Computed values

Task: estimate the HSE06@PBE result for rock-salt LiCl.
Answer: theoretical widest band gap in the vicinity of the Fermi level 7.833 eV and theoretical HOMO-LUMO gap 7.833 eV
When LiCl (Fm-3m) is measured, the band gap is 9.4 eV (NaCl structure).

Task: estimate the AM05 result for MgCd4HgSe6 (space group Cm).
Answer: theoretical energy band gap 0.70 eV

Task: estimate the r2SCAN meta-GGA result for the (010) Ge2ScSbTe5 surface (space group Cm) (thickness t = 5.9 Å) (remark: doubtful: it includes the strain energy of another functional's geometry).
Answer: γ_surf 0.10 J m-2

Q: What does AM05 give for TaMo2CrN4 (space group P3m1) (remark: doubtful: a missing or small moment may come from starting with too little spin, or none)?
A: The electronic density of states near the Fermi level (within about 0.4 eV) is 0.423 states/eV per atom.